Within DFT-PBEsol, wurtzite SiGe (P63mc) (remark: doubtful: it includes the strain energy of another functional's geometry) is found to have a formation enthalpy of 0.03 eV/atom.